First-principles data

NiAl (nickel monoaluminide) (space group #221), (1 1 1) surface, Ni termination, Al site 0.50 Å deeper than the outermost atom, 16.5 Å slab with Al-terminated back face, cleaved at a 0.83 Å interplanar gap, geometry optimized with 1×1 periodicity by r2SCAN => out-of-plane displacement Δz from the bulk site (positive outward) 0.07 Å, lateral atomic relaxation from the bulk-truncated position 0.00 Å, net Bader charge 1.66 e, shortest Al-Ni interatomic distance 2.389 Å